Simulation summary

Q: What does r2SCAN give for Ga2PSb (space group Cm, No. 8)?
A: The formation energy is -0.31 eV/atom.

Task: estimate the PET-OMat-S (machine-learned potential) result for wurtzite CdTe (space group P63mc).
Answer: lowest optical phonon at the zone centre (negative if imaginary) 28.03 cm⁻¹

Q: What does PET-OMat-S (machine-learned potential) give for LaPdIn2Si (space group Imm2, No. 44)?
A: The formation energy is -0.54 eV/atom.

Task: estimate the optB88-vdW result for Rb2SrCdCl6 (space group Fm-3m, No. 225).
Answer: bulk modulus 29 GPa

Task: estimate the r²SCAN+SOC result for Ta2AlC MAX phase.
Answer: volume 14.2 Å³/atom

Task: estimate the HSE06 result for SrAuCuSi2 (space group I-4m2, No. 119) (under uniaxial strain of +1.6% in the [001] direction, other dimensions fixed).
Answer: calculated band gap 0.00 eV

Task: estimate the vdW-DF-cx result for Ni5BiTe2 (space group I4/mmm, No. 139) (remark: doubtful: it includes the strain energy of another functional's geometry).
Answer: formation energy -0.06 eV/atom

Q: What does PBEsol give for Mg4PtCu (space group I422, No. 97)?
A: The elastic constant C44 is 35.07 GPa and the Poisson's ratio (Hill average) is 0.319.